Task: estimate the RPBE on r2SCAN+rVV10 geometries result for an orthorhombic (Pca2_1) Hf0.5Zr0.5O2(111) ferroelectric capacitor with Ru(0001) electrodes at zero bias (6 cation planes thick, ordered alloy, hcp Ru strained to fit the film, abrupt single-domain model, polarization counted from cubic fluorite, with Si in place of all the outermost cations at its top interface, polarized away from the top interface) (remark: not checked against measurements; the film became distorted at an interface).
Answer: E_⊥ in the film (normal to the film plane, negative if opposing P) 1.8 MV/cm

Q: What does TASK on r2SCAN+rVV10 geometries give for a (001)-oriented polar orthorhombic Hf0.5Zr0.5O2 film (space group Pca2_1) between two short-circuited IrAl(110) electrodes (8 cation planes thick, ordered alloy, CsCl-type IrAl strained to fit the film, abrupt single-domain model, polarization counted from cubic fluorite) (remark: not checked against measurements)?
A: The E_⊥ in the film (normal to the film plane, negative if opposing P) is 0.0 MV/cm.

Task: estimate the r2SCAN+rVV10 result for a shorted PbZr0.5Ti0.5O3 FeCAP (P4mm phase, (001) orientation) with NbO2-terminated SrNbO3(001) on both sides (17 cation planes thick, ending in PbO, ordered alloy, cubic perovskite SrNbO3 strained to fit the film, abrupt single-domain model) (remark: not checked against measurements; sensitive to spin; carriers spilled into the film in r2SCAN+rVV10, so barriers and fields reflect a pinned band edge, not the interface).
Answer: E_⊥ in the film (normal to the film plane, negative if opposing P) -1.4 MV/cm

Q: What does PBEsol on r2SCAN+rVV10 geometries give for a wurtzite-type Al0.67Sc0.33N(0001) capacitor with C-terminated TaC(111) electrodes at zero bias (8 cation planes thick, ordered alloy with zigzag chains of the rarer cation, rock-salt TaC strained to fit the film, abrupt single-domain model) (remark: not checked against measurements)?
A: The E_⊥ in the film (normal to the film plane, negative if opposing P) is 2.1 MV/cm.

Task: estimate the TASK on r2SCAN+rVV10 geometries result for a short-circuited capacitor of tetragonal P42/nmc Hf0.5Zr0.5O2(100) with Ti-terminated TiN(111) electrodes (8 cation planes thick, ordered alloy, clamped to the polar phase's lattice, pseudocubic indices, fourfold axis in the plane along the polar phase's long axis, rock-salt TiN strained to fit the film, abrupt single-domain model) (remark: not checked against measurements).
Answer: magnitude of E_⊥ in the film 0.0 MV/cm

Task: estimate the PBEsol on r2SCAN+rVV10 geometries result for a shorted capacitor of wurtzite Al0.75Y0.25N (0001) between N-ended TaN(111) electrodes (8 cation planes thick, ordered alloy with zigzag chains of the rarer cation, rock-salt TaN strained to fit the film, abrupt single-domain model) (remark: not checked against measurements; the electrode is strained by up to 7.8%; an electrode reconstructed).
Answer: E_⊥ in the film (normal to the film plane, negative if opposing P) 1.4 MV/cm

Q: What does r2SCAN+rVV10 give for a shorted PbZr0.5Ti0.5O3 FeCAP (P4mm phase, (001) orientation) with SrO-terminated SrRuO3(001) on both sides (17 cation planes thick, ending in (Zr,Ti)O2, ordered alloy, cubic perovskite SrRuO3 strained to fit the film, abrupt single-domain model) (remark: not checked against measurements; sensitive to spin; a band edge is near the Fermi level in r2SCAN+rVV10, so carriers may spill into the film)?
A: The E_⊥ in the film (normal to the film plane, negative if opposing P) is -6.1 MV/cm.

Q: What does r2SCAN+rVV10 give for a shorted capacitor of tetragonal (P4mm) PbTiO3 (001) between Pt(001) electrodes (21 cation planes thick, ending in PbO, fcc Pt strained to fit the film, abrupt single-domain model) (remark: not checked against measurements)?
A: The E_⊥ in the film (normal to the film plane, negative if opposing P) is -0.8 MV/cm.

Q: What does LDA on r2SCAN+rVV10 geometries give for an orthorhombic (Pca2_1) Hf0.5Zr0.5O2(001) ferroelectric capacitor with Mo(110) electrodes at zero bias (8 cation planes thick, ordered alloy, bcc Mo strained to fit the film, abrupt single-domain model, polarization counted from cubic fluorite, with 1/2 F added for each outermost cation at its top interface, polarized away from the top interface) (remark: not checked against measurements)?
A: The E_⊥ in the film (normal to the film plane, negative if opposing P) is 0.6 MV/cm.

Q: What does LDA on r2SCAN+rVV10 geometries give for a shorted capacitor of tetragonal (P4mm) BaTiO3 (001) between RuO2-ended SrRuO3(001) electrodes (17 cation planes thick, ending in BaO, at -3% biaxial strain, cubic perovskite SrRuO3 strained to fit the film, abrupt single-domain model) (remark: not checked against measurements; sensitive to the k-mesh; sensitive to spin; carriers spilled into the film in r2SCAN+rVV10, so barriers and fields reflect a pinned band edge, not the interface)?
A: The E_⊥ in the film (normal to the film plane, negative if opposing P) is -3.6 MV/cm.

Q: What does TASK on r2SCAN+rVV10 geometries give for a metal-ferroelectric-metal stack of (001)-oriented P4mm BaTiO3 and Pt(001) electrodes at zero bias (16 cation planes thick, ending in TiO2 below and BaO above, fcc Pt strained to fit the film, abrupt single-domain model, polarized toward the top interface, reached by spontaneous reversal from the opposite polarity) (remark: not checked against measurements)?
A: The E_⊥ in the film (normal to the film plane, negative if opposing P) is 2.3 MV/cm.

Task: estimate the TASK on r2SCAN+rVV10 geometries result for t-BaTiO3(001) (space group P4mm) between TiN(001) electrodes in short circuit (16 cation planes thick, ending in TiO2 below and BaO above, rock-salt TiN strained to fit the film, abrupt single-domain model, polarized toward the top interface) (remark: not checked against measurements; the electrode is strained by up to 6.1%; carriers spilled into the film in r2SCAN+rVV10, so barriers and fields reflect a pinned band edge, not the interface).
Answer: E_⊥ in the film (normal to the film plane, negative if opposing P) -0.7 MV/cm